Computed values

## PbI₂ monolayer supported on Cu(100)
r2SCAN+rVV10 with HSE06 band edges results
remark: this method failed a lab check: a barrier's change between two contacts, against spectra
hole barrier: 2.76 eV

## Fddd Sc2S3(001) on P63/mmc MoTe2(0001)
r2SCAN+rVV10 with HSE06 band edges results
valence offset (film less substrate): -0.385 eV
conduction offset (film less substrate): 0.338 eV

## Pt₅Se₄(001) [P2₁/c]/Gd₃BiO₃(100) [C2/m] junction
r2SCAN+rVV10 results
shortest distance across: 2.30 Å
interface dipole: 2.37 eV

## W/InGaP₂(001)
r2SCAN with HSE06 band edges results
remark: this method failed a lab check: a barrier's change between two contacts on one III–V crystal; this method failed a lab check: a barrier's change between two nitrides or other such compounds on Si or Ge
electron barrier: 0.812 eV
hole barrier: 0.922 eV

## Fm-3m Yb(100) on P4/nmm SrHCl(001)
r2SCAN+rVV10 results
shortest distance across: 2.94 Å
interface dipole: 0.418 eV

## ZnS(110) [F-43m]/ZrSe₃(001) [P2₁/m] junction
r2SCAN+rVV10 results
work of separation: 0.337 J/m²
shortest distance across: 3.02 Å
interface dipole: 0.746 eV

## P-6m2 TaN(10-10) on P-3m1 PtTe2(0001)
r2SCAN+rVV10 results
work of separation: 0.482 J/m²
shortest distance across: 3.07 Å
contact potential: 0.958 eV

## Cu₂ZnGeSe₄(001) [I-42m]/AlInN₂(010) [Pmc2₁] [wurtzite (10-10)] junction, fit 2
r2SCAN+rVV10 results
work of separation: 1.29 J/m²
shortest distance across: 1.89 Å
interface dipole: -0.0379 eV

## NaI(110) [Fm-3m]/KLaO₂(10-14) [R-3m] junction
r2SCAN+rVV10 results
work of separation: 0.316 J/m²
shortest distance across: 2.28 Å
interface dipole: 0.755 eV

## I4/mmm WSi2(001) on I4/mmm La2O2Te(101), fit 2
r2SCAN+rVV10 results
shortest distance across: 2.64 Å
interface dipole: 2.45 eV

## LaPd₃(110) [Pm-3m]/LiOH(001) [P4/nmm] junction
r2SCAN+rVV10 results
shortest distance across: 2.17 Å
interface dipole: 1.84 eV

## Ti₃AlC(100) [Pm-3m]/LaCuO₂(01-12) [R-3m] junction
r2SCAN+rVV10 results
shortest distance across: 1.81 Å
interface dipole: 1.44 eV